Calculated properties

At the r2SCAN level, tetragonal (P42/nmc) Hf0.5Zr0.5O2 with Ga on 6.25% of the cation sites and compensating vacancies on 1.56% of the O sites (clamped to the polar phase's (001) plane at 0% biaxial strain, in its own lowest orientation, one quasi-random Hf15Zr15Ga2O63 cell) (remark: the same calculation in r2SCAN+rVV10 missed its lab check; the tetragonal cell is distorted, and is tetragonal only on average) shows an energy relative to the polar orthorhombic Pca2_1 film of 17.1 meV per formula unit. At the HISS level, a vacancy of C next to a vacancy of Si in 4H-SiC [P63mc] (on the hexagonal site of Si and the quasi-cubic site of C, net spin 2 μB at charge 0 and 1 μB at charge -1, in a metastable form at charge -1) (remark: the spin is unsure; such values missed their lab check) shows a Franck–Condon energy E_FC in final charge state 0, from the ground-state geometry of initial charge state -1 of 0.38 eV, a mean number of phonons emitted (Huang–Rhys factor) on relaxing in charge state 0 from the charge -1 geometry of 6.8, a 1D effective phonon energy ħΩ, charge 0, 0/-1 CCD of 48 meV, a Franck–Condon energy E_FC in final charge state -1, from the ground-state geometry of initial charge state 0 of 0.45 eV, a mean number of phonons emitted (Huang–Rhys factor) on relaxing in charge state -1 from the charge 0 geometry of 6.6 and a 1D effective phonon energy ħΩ, charge -1, 0/-1 CCD of 61 meV. At the ωB97M-V/SMD//B3LYP-D4 level, the aqueous cleavage of the Hf-O bond of Hf(OH)3-OHf(OH)3 (a cluster model of HfO2) by oxalic acid (3 extra explicit H2O, [etchant] = 1 M, incoming ligand coordinates to the metal first) (remark: this method missed its lab check; includes the metal's uptake of water; the metal may hold too few waters; forms with a further bridge, which can be much lower, were left out) shows an E_el(reactant complex) − E_el(separated reactants) of -191.7 kJ/mol, an electronic energy of the first transition state (Hf-O bond formation) relative to the separated reactants of -179.1 kJ/mol, a ΔE_el(INT1, bond intact, new non-aqua ligand on the metal) vs. separated reactants of -221.3 kJ/mol, a TS2 electronic energy referenced to the free reactants (Hf-O bond-forming step) of -186.9 kJ/mol, an electronic energy of the second intermediate (bond intact, new non-water ligand on the metal) relative to separated reactants of -247.4 kJ/mol and an electronic energy of the exit-channel complex relative to the separated-reactant asymptote of -212.4 kJ/mol. According to r2SCAN, a Ga atom (bonded to 4 O; 3.34 Å from the defect) at an O vacancy holding one H (charge +1; as H on metal; the missing O was bonded to 1 In and 2 Ga; nearest metals Ga at 1.9 Å, In at 2.5 Å, Ga at 2.9 Å, Ga at 2.9 Å and Ga at 3.3 Å) in a-InGaZnO (In:Ga:Zn = 1:4:1) (remark: not checked against measurements; a learned potential made the glass; without the cell's charged background, about 0.2 eV higher per unit of positive charge; with the core hole its sign may differ) has an initial-state Ga 1s core-level binding energy shift relative to the Ga average in the defect-free film of -0.08 eV and an initial-state Ga 1s core-level binding energy shift relative to the same atom in the defect-free structure of 0.02 eV. At the r2SCAN+rVV10//rev-vdW-DF2 level, the reaction Mo((CH3)3CN)2Cl2* + Zn(C2H5)2* → Mo((CH3)3CN)2Cl* + Zn(C2H5)2Cl* on Mo(110) (remark: the same calculation in rev-vdW-DF2 missed its lab check; close to its periodic image, so may depend on the cell's size; the barrier may be far too high, as the path may not begin at the reactant's lowest pose; only an estimate, as no saddle converged; a reactant or product has no intact minimum) shows an E_TS − E_IS, with the reactants adsorbed separately as the initial state of 1.07 eV. At the r2SCAN+rVV10//rev-vdW-DF2 level, the reaction Al(CH3)2F* → Al(CH3)2* + F* on Al-terminated γ-TiAl(110) (remark: this method puts whole depositions too far uphill; the slab's lower magnetic state isn't used) shows a ΔE_r (each adsorbed species calculated separately) of 0.74 eV. At the CCSD(T)//ωB97X-D3(BJ) level, the removal of one bromine atom from an isolated PBr3 molecule to leave PBr2 (remark: not checked against measurements) shows a 0 K bond dissociation energy of 2.51 eV. At the harmonic transition-state theory on r2SCAN+rVV10//rev-vdW-DF2 level, the elementary step SiBrCl3* → SiCl3* + Br* on the Si-terminated (210) surface of TiSi (cell with b < c < a) (remark: the same calculation in rev-vdW-DF2 missed its lab check on barriers) shows a log10 of the rate constant of the forward reaction in s⁻¹ at 200 °C of 8.8, a log10 of the rate constant of the forward reaction in s⁻¹ at 300 °C of 9.5, a log10 of the rate constant of the forward reaction in s⁻¹ at 400 °C of 9.9, a log10 of the reverse rate constant in s⁻¹ at 300 °C, per site at unit coverages of -5.0 and a reactive sticking coefficient at 300 °C (log10) of -1.6.